monoclinic HfO2 (P2_1/c, #14), indium incorporated on the hafnium sublattice paired with aluminum incorporated on the hafnium sublattice (In_Hf–Al_Hf), charge -1, spin 1/2, about C1 symmetry, nucleus: O with 1 Al at 1.87 Å and 1 Hf at 2.13 Å, with the most spin | HSE06 (remark: this charge is never the stable one) | atomic p spin population ρp (PAW sphere) 0.500 electrons